Simulation summary

Q: What does hybrid DFT (HSE06) give for the F_O-F_O associate in polar orthorhombic HfO2 in Pca2_1, no. 29 (charge +1, spin 1/2, on the O site with 3 Hf at a mean 2.10 Å and the O site with 3 Hf at a mean 2.10 Å, about C1 symmetry, nucleus: Hf with 7 O at 2.05 to 2.23 Å, 3.34 Å from the atom with the most spin) (remark: hardly checked against measurements for such a metal; this charge is never the stable one; the electron may be partly the host's own; the orbital term is left out, and may be large; the isotropic part lacks core polarization)?
A: The Hf-177 isotropic HFCC is 35.5 MHz and the ¹⁷⁷Hf dipolar HFC A_dip (A∥ = A_iso + 2A_dip) is -0.94 MHz.